## SrPb3Se4 (space group Cmmm)
r2SCAN results
remark: doubtful
directionally averaged hole effective mass (harmonic mean): 0.152 m0